Computed values

Crystal, Symmetry, Case, Theory, Bulk modulus [GPa]
SnPbAs2, R3m, on the lattice of SnSbAs2, r²SCAN+rVV10, 34
InAl₅SbAs₅, P3m1, -, SevenNet-0 (machine-learned potential), 58
AlSbSe, P21/m, on the lattice of AlAsSe, r²SCAN+D3(BJ), 34
RhCu₂Al₄, Cmmm, -, HSE06, 135
CaCuZnGe₂, I4̄m2, -, HSE06, 73
PtAuO₂, P2/m, -, SevenNet-0 (machine-learned potential), 78
Ru₂CuAl₆, Immm, -, MACE-MPA-0 (machine-learned potential), 103
Al₂OTe₂, Imm2, -, PBEsol, 16
Fr₂HfH₆, P3̄m1, -, PBEsol, 15
RhCu₃Al₃, R3m, -, PET-OMat-S (machine-learned potential), 121
Ru₇Co, Fm3̄m, -, PBEsol, 333
Zr₃Pt₄Sb₄, I4̄2m, -, r2SCAN, 123
Cd₂PtO₄, Cmmm, -, r2SCAN, 120
Ta₂PtNiCu₂Al₂, P4̄m2, -, HSE06, 195
ordered W₀.₇₅Mo₀.₂₅N, Fmm2, -, PET-OMAD-S (machine-learned potential), 351
ScNi6Zn, P-6m2, -, SevenNet-l3i5 (machine-learned potential), 168
Rb2AsGeH, P21/m, -, PBEsol, 21
VRuCoPd, Pmmm, -, PET-OMat-S (machine-learned potential), 211
Nb2V2C3N, R-3m, -, PBEsol, 318
CoCu₁₁, C2/m, -, PET-OMat-S (machine-learned potential), 147
MoCu₃S₄, P4̄3m, -, r2SCAN, 42
Fe₃Pt₄In, Pmmm, -, PET-OMat-S (machine-learned potential), 133
InSeBr, P21/m, -, rev-vdW-DF2, 23
Ta5V2, R-3m, -, PET-OMat-S (machine-learned potential), 180